Computed values

At the DFT (r2SCAN) level, a germanium-on-copper substitution in orthorhombic CuBa2O3 (Immm, #71) (substitution level 1/5) shows a substitution energy of -0.87 eV.
At the r2SCAN+rVV10 level, a boron-on-zinc substitution (site 1 of 2) in tetragonal ordered Mg0.25Hg0.25Zn0.5Te (I-4, #82) (substitution level 1/8) (remark: doubtful) shows a substitution energy of 2.98 eV.